Calculated properties

Calculations on thermal ALD of Cu on Cu(111) from Cu(hfac)(cod), then CH3CH2I, then H2 (doses: 10 Pa for 2 s then 100 Pa for 10 s then 100 Pa for 10 s, with 5 s purges, cod: 1,5-cyclooctadiene, hfac: hexafluoroacetylacetonate) with a mean-field microkinetic model on r2SCAN+rVV10//rev-vdW-DF2 (worse than guessing on published processes) (remark: this model missed its lab check; the precursor already loosens a ligand as it lands; the model has no sink for the precursor's carbon, so any that stays limits growth; no sign that the precursor is stable; the window has gaps; near this end, growth that counts as self-limited may still rise with the dose) yield a maximum ALD window temperature in a 50–400 °C scan of 400 °C.